hexagonal ZnO (P63mc) in which Lu substitutes for 1.39% of the Zn (dopant concentration 5.9×10²⁰ cm⁻³), periodic neutral impurities, r2SCAN lattice of the undoped host, spin-orbit coupling neglected
functional: LAK on r2SCAN geometries
remark: not checked against measurements
shift of the valence band edge on doping (aligned at the host's cores): -0.019 eV
spectral weight kept by the valence band edge: 96 %
share of the valence band edge on Lu: 0.1 %
shift of the conduction band edge on doping (aligned at the host's cores): 0.003 eV
spectral weight kept by the conduction band edge: 99 %
share of the conduction band edge on Lu: 1.1 %